Calculated properties

[DD-r2SCAN] m-HfO2, substitutional Lu impurity at the Hf site next to a substitutional F impurity at the O site, on the O site with 3 Hf neighbours at a mean 2.08 Å, net spin 1 μB at charge +1 and 0 μB at charge 0 (remark: the host also self-traps holes; such values missed their lab check): E_opt (vertical), hole photoionization to the valence band from charge +1 = 2.11 eV